Simulation summary

Crystal & Symmetry & Case & Functional & Result \\
\hline
Co$_{3}$Ga$_{2}$Ge & Cmmm & (151)-oriented surface & r2SCAN & electron work function 4.54 eV \\
SbI & C2/m & - & diffusion Monte Carlo on cohesion (with LDA's fixed nodes, against r²SCAN+rVV10) & cohesive energy correction ΔE$_{coh}$ from diffusion quantum Monte Carlo -0.19 eV atom⁻¹ \\
TaPt3 & P4/mmm & no spin & r2SCAN & enthalpy of formation -0.74 eV atom⁻¹ \\
BiAlS$_{2}$ & P2/c & - & r2SCAN & volume per atom 22.0 Å³ per atom \\